With r²SCAN+rVV10, we obtain for Fm-3m KF(100) on P21/m PbTi3O7(100) a work of separation of 0.764 J/m², a d_min (film–substrate) of 2.01 Å and an interface dipole barrier of -1.39 eV.

With r²SCAN+rVV10, we obtain for Fm-3m MgO(100) on Pnma SrSnO3(010) a work of separation of 2.11 J/m², a d_min (film–substrate) of 2.10 Å and an interface dipole barrier of -0.894 eV.

With r²SCAN+rVV10, we obtain for Pnma PdSi(101) on Pm-3m KTaO3(110), fit 2 (remark: this method failed a lab check: work of separation) a work of separation of 0.827 J/m².

Calculations on K2PtS2(011) on a Nd2S3(100) substrate with r²SCAN+rVV10 yield a work of separation of 0.366 J/m², a d_min (film–substrate) of 3.11 Å and an interface dipole barrier of -1.87 eV.